Simulation summary

Compound	Case	Method	Remark	Result
In-Zn-O in the amorphous phase (In:Zn at. ratio 1:3)	O atom (bonded to 2 In and 2 Zn; 2.88 Å from the defect) at an O vacancy holding one H (charge +1; as H on metal; the missing O was bonded to 2 In and 2 Zn; nearest metals Zn at 1.8 Å, In at 2.2 Å, In at 2.4 Å, Zn at 2.6 Å and Zn at 3.0 Å)	LAK on r²SCAN geometries	such values missed their lab check; a learned potential made the glass	¹⁷O C_Q 2.41 MHz
Si(100)-2×1 fully covered by H–Si–Si–NH2 dimers with the same orientation along the row	butanethiol adsorbed, supercell area of 1.18 nm²	r²SCAN+rVV10	-	shortest sulfur–hydrogen distance, from the molecule to the surface 2.74 Å
SiO2 on the polar faces of Al0.25Ga0.75N	O atom (bonded to 2 Si at 1.61 to 1.67 Å with an angle of 148°; 1.2 Å into the amorphous SiO2 from the interface at the N face (000-1) of Al0.25Ga0.75N) in a stack	PBEsol ΔSCF on HSE06 geometries	atoms' shifts narrowly missed their lab check; one small model of the interface	ΔBE(O 1s) vs. the amorphous SiO2 interior mean -0.11 eV; O 1s XPS shift (initial-state part, referenced to the average peak position inside the amorphous SiO2 film) 0.40 eV; final-state term of ΔEB(O 1s) relative to the mean line inside the a-SiO2 -0.51 eV
MnP-type NiSi(010) / rock-salt TiN(001) junction	bottom-up sequence, lattice matching 5:16 (surface cells), largest strain 2.4%, in-plane rotation of close-packed rows 3° per successive crystal	PBEsol + Landauer transport	the same calculation in r2SCAN missed its lab check on sharp joins of pure metals; an idealized interface; a lower structure may exist	specific resistance (resistance × area) 2.31 fΩ m²; mean electron reflectivity (incidence from the lower NiSi) 52.3 %; average reflection probability of electrons arriving from the overlying TiN 75.4 %; Landauer G/A 0.2759 ×10¹⁵ S/m²